r2SCAN meta-GGA gives triclinic In2 P2 S2 Se1 Te5 (P1) a ΔH_f of -0.2 eV/atom.

r2SCAN meta-GGA gives trigonal Al1 In1 Mo2 O8 (P3̄m1) (biaxial ε_∥ = +0.5%, (0001) plane) a lattice constant a of 5.601 Å, a unit-cell parameter c of 7.173 Å, a density ρ of 3.933 g cm⁻³, a mean nearest-neighbor separation of 1.865 Å, a minimum first-shell distance around O of 1.721 Å and a longest O bond length in the first coordination shell of 1.893 Å.

DFT (PBEsol) predicts that AgSbSe2S (Cmc21) (remark: doubtful: the cell and its end members may not have kept one structure) has a mixing enthalpy with respect to Cmcm AgSbSe₃ and Cmcm AgSbS₃ of 14.75 meV/atom.

Measurements on WS2 (P63/mmc) find a band gap of 1.3 eV (single crystal, p-type). HSE06+D3(BJ) gives 2H-tungsten disulphide (P6₃/mmc) (-3% uniaxial strain parallel to [11̄00]) a calculated electronic band gap of 1.6 eV.